First-principles data

Task: estimate the r²SCAN + harmonic transition-state theory result for a near-interface Ge dangling bond backed by three Ge, GeO2 on Ge(001) (1.5 Å into the Ge from interface 2, total charge +1, reaction: Ge-H + H on an anion → bare Ge + H2) (remark: one path at one site in one model; the reactants have a lower arrangement; only H's modes are counted; no tunnelling; not checked against measurements).
Answer: ratio of forward rate constants for H and D, kf(H)/kf(D), at 125 °C 2.7 and ratio of forward rate constants for H and D, kf(H)/kf(D), at 400 °C 1.8

Q: What does r²SCAN + harmonic transition-state theory give for a dangling bond on an In atom bonded to two As and one O, close to the interface of In-terminated InAs(001) with HfO2 (0.3 Å into the InAs from interface 1, the upper cation-terminated (001) face of InAs against HfO2, total charge 0, reaction: In• + H2 → In-H + H) (remark: one path at one site in one model; the released atom ends up bonded, not free; an end point may not be fully relaxed; only H's modes are counted; no tunnelling; not checked against measurements)?
A: The ratio of forward rate constants for H and D, kf(H)/kf(D), at 125 °C is 4.4 and the ratio of forward rate constants for H and D, kf(H)/kf(D), at 400 °C is 2.7.

Task: estimate the r²SCAN + harmonic transition-state theory result for regular Hf–O bond near the interface between amorphous InGaZn4O7 and amorphous HfO2 on top of it (1.7 Å into the amorphous HfO2 from interface 2, total charge 0, reaction: among the atoms of Hf-O + HF, a step that breaks In-F, Zn-F, Hf-O, Hf-O and O-H and forms Zn-O, O-H, Hf-F and Hf-F) (remark: one path at one site in one model; a more direct path may be much lower; may include a change elsewhere in the stack; only H's modes are counted, with one too many at the saddle; no tunnelling; not checked against measurements).
Answer: ratio of forward rate constants for H and D, kf(H)/kf(D), at 125 °C 1.0, ratio of forward rate constants for H and D, kf(H)/kf(D), at 400 °C 1.0, deuterium kinetic isotope effect (kH/kD) for the backward reaction at 125 °C 1.2 and deuterium kinetic isotope effect (kH/kD) for the backward reaction at 400 °C 1.1

Q: What does r²SCAN + harmonic transition-state theory give for a Si dangling bond (backed by two Si and one Ge, a centre of the Pb family) near the interface of SiO2 on Si0.75Ge0.25(001) pseudomorphic to Si (0.9 Å into the Si0.75Ge0.25 from interface 1, total charge +1, reaction: Si-H + H in a bond of the channel → bare Si + H2) (remark: one path at one site in one model; the reactants have a lower arrangement; a lower spin state wasn't relaxed; only H's modes are counted; no tunnelling; the same calculation in HSE06 missed its lab check)?
A: The ratio of forward rate constants for H and D, kf(H)/kf(D), at 125 °C is 2.0 and the ratio of forward rate constants for H and D, kf(H)/kf(D), at 400 °C is 1.6.

Task: estimate the r²SCAN + harmonic transition-state theory result for a near-interface Si dangling bond backed by three Si, HfSiO4 on Si(001) (0.5 Å into the Si from interface 2, the lower (001) face of Si against HfSiO4, total charge +1, reaction: Si-H + H in a bond of the channel → bare Si + H2) (remark: one path at one site in one model; the H2 is bound to the site; only H's modes are counted; no tunnelling; the same calculation in HSE06 missed its lab check).
Answer: ratio of forward rate constants for H and D, kf(H)/kf(D), at 125 °C 2.1, ratio of forward rate constants for H and D, kf(H)/kf(D), at 400 °C 1.7, deuterium kinetic isotope effect (kH/kD) for the backward reaction at 125 °C 2.3 and deuterium kinetic isotope effect (kH/kD) for the backward reaction at 400 °C 2.0

Task: estimate the r²SCAN + harmonic transition-state theory result for V_O defect in the interface region of a-Al2O3 on a-InGa3Zn2O8 (5.2 Å into the amorphous Al2O3 from interface 1, total charge +1, reaction: H in the O vacancy → the vacancy + H on a nearby anion) (remark: one path at one site in one model; only H's modes are counted, with one too many at the saddle; no tunnelling; not checked against measurements).
Answer: ratio of forward rate constants for H and D, kf(H)/kf(D), at 125 °C 1.3 and ratio of forward rate constants for H and D, kf(H)/kf(D), at 400 °C 1.1

Q: What does r²SCAN + harmonic transition-state theory give for a near-interface Si dangling-bond defect backed by one Si and two O in SiO2 on Si(110) (1.4 Å into the amorphous SiO2 from interface 1, total charge 0, reaction: Si• + H2 → Si-H + H) (remark: one path at one site in one model; the released atom ends up bonded, not free; only H's modes are counted; no tunnelling; the same calculation in HSE06 missed its lab check)?
A: The ratio of forward rate constants for H and D, kf(H)/kf(D), at 125 °C is 4.2, the ratio of forward rate constants for H and D, kf(H)/kf(D), at 400 °C is 2.7, the deuterium kinetic isotope effect (kH/kD) for the backward reaction at 125 °C is 2.7 and the deuterium kinetic isotope effect (kH/kD) for the backward reaction at 400 °C is 1.9.

Q: What does r²SCAN + harmonic transition-state theory give for a carbon dangling bond (C on a top-layer Si site, with three C neighbors) near the interface between SiO2 and the polar faces of 4H-SiC (model 4) (0.9 Å into the 4H-SiC from interface 1, the Si face, (0001), of 4H-SiC against SiO2, total charge 0, reaction: C-H → bare C + H on a nearby anion) (remark: one path at one site in one model; only H's modes are counted, with one too many at the saddle; no tunnelling; the same calculation in HSE06 missed its lab check)?
A: The ratio of forward rate constants for H and D, kf(H)/kf(D), at 125 °C is 1.8 and the ratio of forward rate constants for H and D, kf(H)/kf(D), at 400 °C is 1.4.

Task: estimate the r²SCAN + harmonic transition-state theory result for a regular Ga-O bond near the interface of amorphous HfO2 on amorphous InGa3Zn2O8 (2.2 Å into the amorphous InGa3Zn2O8 from interface 1, total charge 0, reaction: Ga-O + H2 → Ga-H + H-O) (remark: one path at one site in one model; the bonds that change differ from those named; only H's modes are counted; no tunnelling; not checked against measurements).
Answer: ratio of forward rate constants for H and D, kf(H)/kf(D), at 125 °C 2.4, ratio of forward rate constants for H and D, kf(H)/kf(D), at 400 °C 2.1, deuterium kinetic isotope effect (kH/kD) for the backward reaction at 125 °C 3.7 and deuterium kinetic isotope effect (kH/kD) for the backward reaction at 400 °C 2.2

Task: estimate the r²SCAN + harmonic transition-state theory result for Si DB with N_2O backbonding near the Si4O5N2/Si(001) interface (4.1 Å into the amorphous Si4O5N2 from interface 1, total charge 0, reaction: Si-H + HF → Si-F + H2) (remark: one path at one site in one model; an end point may not be fully relaxed; more than one step, with one saddle converged; only H's modes are counted; no tunnelling; not checked against measurements).
Answer: ratio of forward rate constants for H and D, kf(H)/kf(D), at 125 °C 3.0 and ratio of forward rate constants for H and D, kf(H)/kf(D), at 400 °C 2.2

Task: estimate the r²SCAN + harmonic transition-state theory result for V_O defect in the interface region of a-HfO2 on a-In3GaZn2O8 (0.5 Å into the amorphous In3GaZn2O8 from interface 2, total charge +1, reaction: H in the O vacancy → the vacancy + H on a nearby anion) (remark: one path at one site in one model; may include a change elsewhere in the stack; only H's modes are counted; no tunnelling; not checked against measurements).
Answer: ratio of forward rate constants for H and D, kf(H)/kf(D), at 125 °C 1.7 and ratio of forward rate constants for H and D, kf(H)/kf(D), at 400 °C 1.5

Task: estimate the r²SCAN + harmonic transition-state theory result for near-interface trivalent germanium (two Ge back bonds, one O back bond), Al2O3 on Ge(001) (0.9 Å into the Ge from interface 1, the upper (001) face of Ge against Al2O3, total charge +1, reaction: Ge-H + H on an anion → bare Ge + H2) (remark: one path at one site in one model; only H's modes are counted; no tunnelling; not checked against measurements).
Answer: ratio of forward rate constants for H and D, kf(H)/kf(D), at 125 °C 3.9 and ratio of forward rate constants for H and D, kf(H)/kf(D), at 400 °C 2.4

Task: estimate the r²SCAN + harmonic transition-state theory result for V_O defect in the interface region of a-HfO2 on a-InGaZnO4 (2.0 Å into the amorphous InGaZnO4 from interface 2, total charge 0, reaction: the O vacancy + H2 → 2 H on its cations) (remark: one path at one site in one model; only H's modes are counted; no tunnelling; not checked against measurements).
Answer: ratio of forward rate constants for H and D, kf(H)/kf(D), at 125 °C 3.0, ratio of forward rate constants for H and D, kf(H)/kf(D), at 400 °C 2.3, deuterium kinetic isotope effect (kH/kD) for the backward reaction at 125 °C 1.7 and deuterium kinetic isotope effect (kH/kD) for the backward reaction at 400 °C 1.6

Task: estimate the r²SCAN + harmonic transition-state theory result for a Ga dangling bond back-bonded to three N atoms near the interface of Si3N4 on the polar faces of Al0.25Ga0.75N (0.6 Å into the Al0.25Ga0.75N from interface 1, the metal face, (0001), of Al0.25Ga0.75N against Si3N4, total charge 0, reaction: among the atoms of Ga• + HF, a step that breaks Al-H and N-H and forms H-H) (remark: one path at one site in one model; a more direct path may be much lower; a carrier stays in the bands, so the reacting atoms have another charge; only H's modes are counted; no tunnelling; not checked against measurements).
Answer: ratio of forward rate constants for H and D, kf(H)/kf(D), at 125 °C 2.7 and ratio of forward rate constants for H and D, kf(H)/kf(D), at 400 °C 1.9

Q: What does r²SCAN + harmonic transition-state theory give for an N vacancy near the interface of Si3N4 on the polar faces of GaN (3.4 Å into the amorphous Si3N4 from interface 1, the Ga face, (0001), of GaN against Si3N4, total charge +2, reaction: H in the N vacancy → the vacancy + H on a nearby anion) (remark: one path at one site in one model; the reactants have a lower arrangement; only H's modes are counted; no tunnelling; not checked against measurements)?
A: The ratio of forward rate constants for H and D, kf(H)/kf(D), at 125 °C is 1.9 and the ratio of forward rate constants for H and D, kf(H)/kf(D), at 400 °C is 1.6.

Q: What does r²SCAN + harmonic transition-state theory give for a near-interface Si dangling bond backed by three Si, Al2O3 on Si(001) (0.9 Å into the Si from interface 1, the upper (001) face of Si against Al2O3, total charge 0, reaction: Si-H + H′2 → Si-H′ + HH′) (remark: one path at one site in one model; more than one step, with one saddle converged; only H's modes are counted; no tunnelling; the same calculation in HSE06 missed its lab check)?
A: The ratio of forward rate constants for H and D, kf(H)/kf(D), at 125 °C is 2.9, the ratio of forward rate constants for H and D, kf(H)/kf(D), at 400 °C is 2.4, the deuterium kinetic isotope effect (kH/kD) for the backward reaction at 125 °C is 2.9 and the deuterium kinetic isotope effect (kH/kD) for the backward reaction at 400 °C is 2.4.

Task: estimate the r²SCAN+rVV10 + harmonic transition-state theory result for a regular Al-Sn bond near the interface of amorphous Al2O3 on SnO(001) (0.7 Å into the SnO from interface 1, total charge 0, reaction: Al-Sn + H2O → Al-OH + H-Sn) (remark: one path at one site in one model; an end point may not be fully relaxed; the reactants have a lower arrangement; only H's modes are counted; no tunnelling; not checked against measurements).
Answer: ratio of forward rate constants for H and D, kf(H)/kf(D), at 125 °C 4.9 and ratio of forward rate constants for H and D, kf(H)/kf(D), at 400 °C 2.7

Q: What does r²SCAN + harmonic transition-state theory give for an O vacancy near the interface of amorphous Al2O3 on amorphous InGaZn4O7 (1.4 Å into the amorphous InGaZn4O7 from interface 2, total charge +1, reaction: H in the O vacancy → the vacancy + H on a nearby anion) (remark: one path at one site in one model; only H's modes are counted; no tunnelling; not checked against measurements)?
A: The ratio of forward rate constants for H and D, kf(H)/kf(D), at 125 °C is 1.8 and the ratio of forward rate constants for H and D, kf(H)/kf(D), at 400 °C is 1.6.

Q: What does r²SCAN + harmonic transition-state theory give for an O vacancy near the interface of amorphous Al2O3 on amorphous InGaZnO4 (2.0 Å into the amorphous Al2O3 from interface 1, total charge +1, reaction: H in the O vacancy → the vacancy + H on a nearby anion) (remark: one path at one site in one model; only H's modes are counted; no tunnelling; not checked against measurements)?
A: The ratio of forward rate constants for H and D, kf(H)/kf(D), at 125 °C is 2.1 and the ratio of forward rate constants for H and D, kf(H)/kf(D), at 400 °C is 1.7.

Q: What does r²SCAN + harmonic transition-state theory give for an O vacancy near the interface of amorphous Al2O3 on β-Ga2O3(-201) (1.1 Å into the β-Ga2O3 from interface 1, total charge +1, reaction: H in the O vacancy → the vacancy + H on a nearby anion) (remark: one path at one site in one model; only H's modes are counted; no tunnelling; not checked against measurements)?
A: The ratio of forward rate constants for H and D, kf(H)/kf(D), at 125 °C is 1.8 and the ratio of forward rate constants for H and D, kf(H)/kf(D), at 400 °C is 1.6.